Simulation summary

Co3PtNi3 (space group P63/m) | GGA-PBEsol | transverse acoustic velocity vT in polycrystalline form: 2.889 km s⁻¹ | Debye temperature from elastic constants: 430.6 K
Ti5TaCo6 (space group Cmmm, no. 65), (010) face, 18.8-Å-thick slab | GGA-PBEsol | electron work function: 4.15 eV
TiGa2F8 (space group C2/m, no. 12), (010) face, 6.9-Å-thick slab | HISS+SOC | computed minimum direct band gap: 5.203 eV
La2NbO5 (space group I4/m, no. 87), substitutional Fe impurity at the Nb site, 1 of 4 replaced | GGA-PBEsol (remark: doubtful: two programs disagree under PBEsol) | substitutional energy: 2.64 eV
Ti2TaRu6Al3 (space group P-3m1) | r²SCAN | volume per atom: 14.1 Å^3/atom
Bi2Sb2Se3Te3, neutral antisite Sb on the Te sublattice (3-fold site) in a sheet, 20-atom simulation cell | HSE | net magnetic moment of the simulation cell (spin only): 1 Bohr magnetons | highest spin moment of any atom: 0.218 Bohr magnetons
MgNi4O8 (space group R-3m, no. 166), substitutional N impurity at the O site (3-fold site), 1 of 16 replaced | r²SCAN (remark: not the ground state) | substitutional energy: 3.49 eV
HfCu2 (space group P6/mmm, no. 191), (11-20) face, 12.7-Å-thick slab | r2SCAN+rVV10 | density of states within about 0.2 eV of the Fermi energy: 0.616 states/eV per atom
RhTeBr (space group P3m1, no. 156), substitutional Pd impurity at the Rh site, 1 of 9 replaced | rVV10 (remark: doubtful) | net magnetic moment of the simulation cell (spin only): 0.407 Bohr magnetons | highest spin moment of any atom: 0.116 Bohr magnetons
Ni7Al (space group I4/mmm, no. 139), (100) face, 7.0-Å-thick slab | r²SCAN | electron work function: 4.82 eV
Sr2Pd4AuGa3 (space group P-4m2) | rMS-RPBEl (remark: doubtful: it includes the strain energy of another functional's geometry) | heat of formation: -0.67 eV/atom
BaVO3Cl (space group Pnma), Se substituting for Cl, 1 in 8 | GGA-PBEsol | net magnetic moment of the simulation cell (spin only): 1 Bohr magnetons | highest spin moment of any atom: 0.638 Bohr magnetons
Fe4Al3Si (space group P4/mmm, no. 123) | PET-OMat-S (machine-learned potential) | c44: 134.6 GPa | Hill-averaged Poisson ratio: 0.268 | speed of sound (longitudinal, polycrystalline): 7.189 km s⁻¹ | transverse acoustic velocity vT in polycrystalline form: 4.050 km s⁻¹ | Debye temperature from elastic constants: 594.5 K
Nb3Au2 (space group I4/mmm, no. 139), substitutional Y impurity at the Au site, 1 of 10 replaced | TM | density of states within about 0.4 eV of the Fermi energy: 0.716 states/eV per atom
In2GaTeSe2 (space group Cm, no. 8), sheet, 1L | GW (G₀W₀@r2SCAN) | computed minimum direct band gap: 2.950 eV
Ti5Ga3 (space group I4/mcm, no. 140), (101) face, 4.4-Å-thick slab | HSE | magnetic moment per atom: 0.72 μ_B/atom
Co2GaAl, (110) film, about 8 Å thick, with manganese in place of the outermost aluminum | r²SCAN | density of states within about 0.2 eV of the Fermi energy: 0.528 states/eV per atom | spin polarization P close to the Fermi level: -5.12 % | highest spin moment of any atom: 3.727 Bohr magnetons
Ir2PdSi2 (space group P4/mbm), neutral Pd vacancy, 40-atom cell, from the pure elements | r2SCAN+SOC (remark: doubtful: it includes the strain energy of another functional's geometry) | ΔEf: 0.61 eV
HfZr3Se6Te2 (space group P3m1, no. 156), substitutional Sb impurity at the Se site (site 2 of 6), 1 of 24 replaced | HSE12s | density of states within about 0.4 eV of the Fermi energy: 0.115 states/eV per atom
Ti4Ir3, (10-10) film, ≈13-Å-thick layer | r²SCAN | electron work function: 3.80 eV
K2MnH6 (space group Fm-3m) | LDA | average electron effective mass: 3.04 m0
NbNiAl2 (space group P4/mmm, no. 123) | WC | density of states within about 0.4 eV of the Fermi energy: 0.414 states/eV per atom
Ti3Ir2NiIn2Al (space group Amm2, no. 38), (010) face, 6.3-Å-thick slab | r2SCAN+rVV10 | electron work function: 4.56 eV
SrZrN2 (space group R-3m, no. 166), neutral vacancy on the Sr sublattice, pure-element reservoirs, 52-atom supercell | PET-OMat-S (machine-learned potential) | ΔEf: 3.35 eV
MgAgBi (space group F-43m, no. 216), (110) face, 16.4-Å-thick slab | r2SCAN+SOC | electron work function: 4.05 eV
VW5Mo6 (space group Immm, no. 71), (001) face, 13.3-Å-thick slab | HSE | electron work function: 4.74 eV
Sc3Ga2Al3P8 (space group Cmm2, no. 35), neutral antisite Ga on the P sublattice (next to 2 Al, 1 Ga and 1 Sc), 32-atom simulation cell | r²SCAN | mean radial shift ⟨Δr⟩ of the defect's first neighbours (negative if inward): 0.000 angstrom | maximum host-atom displacement: 0.444 angstrom
UB2C (space group Pmma) | SG4 (remark: doubtful: it includes the strain energy of another functional's geometry) | heat of formation: -0.42 eV/atom
LaZrTaN3 (space group P2_1/m, no. 11), substitutional C impurity at the N site (4-fold site), 1 of 12 replaced | GGA-PBEsol | substitutional energy: 2.43 eV
Ba4NiO6 (space group R-3c, no. 167) | HSE | computed max. energy gap near EF: 2.525 eV | computed HOMO-LUMO gap: 2.525 eV
nickel monoaluminide (space group I4_1/amd, no. 141), substitutional Au impurity at the Ni site, 1 of 18 replaced | vdW-DF2 | density of states within about 0.4 eV of the Fermi energy: 0.258 states/eV per atom
SrPd4Si (space group Pmma, no. 51), substitutional Y impurity at the Sr site, 1 of 4 replaced | HSE | substitutional energy: -0.97 eV